Calculated properties

| crystal | method | remark | 0 K thermochemical limit for the reaction [eV] |
|---|---|---|---|
| reaction FeS₂(g) + e⁻ → FeS⁺(g) + S⁻(g) + e⁻ | CCSD(T)//ωB97X-D3(BJ) | not checked against measurements; a ground state's spin is unsure | 8.71 |
| gas-phase dissociative ionization e⁻ + GeH3(NEt2) → GeH2(NEt2) + H⁺ + 2 e⁻ | PBE0-D3(BJ)//ωB97X-D3(BJ) | not checked against measurements | 16.82 |